First-principles data

1. L12 FePt$_3$ in Pm$\bar{3}$m: PBEsol+DMFT (remark: not the ground state) largest paramagnetic-state d-shell local moment at long times 2.934 μB, largest instantaneous d-electron local moment 3.071 μB
2. orthorhombic MgPt$_2$AlGa in Fmm2: DFT (r2SCAN) (remark: doubtful: the k-mesh, or the interpolation on it, may be too coarse) unit cell dimension a 8.207 Å, c 18.82 Å
3. tetragonal NbWO$_4$(110) in I4$_1$md, slab thickness = 9.8 Å: DFT (r2SCAN) mean NN distance 1.944 Å, film thickness (nucleus to nucleus) 10.05 Å, min. internuclear distance 1.874 Å
4. rhombohedral NaLi$_5$O$_6$ in R32: DFT (r2SCAN) m$_h$* (harmonic average over directions) 1.987 m₀
5. tetragonal AgZn$_2$Ga(110) in P4/mmm, slab thickness = 4.8 Å: DFT (r2SCAN) DOS near E$_F$ (about ±0.2 eV) 0.269 states/eV per atom
6. tetragonal Ta$_3$B$_2$(101) in P4/mbm, slab thickness = 4.3 Å: DFT (r2SCAN) mean NN distance 2.134 Å, film thickness (nucleus to nucleus) 3.459 Å, min. internuclear distance 1.805 Å
7. tetragonal ordered Ga$_{0.75}$Al$_{0.25}$N in I$\bar{4}$2m, neutral gallium monovacancy (site 2 of 2), 32-atom supercell, elemental reference states: DFT (r2SCAN) energy of formation 7.44 eV
8. Cs2CeI3Br3 in P1: DFT (r2SCAN) (remark: doubtful) m$_h$* (harmonic average over directions) 1.618 m₀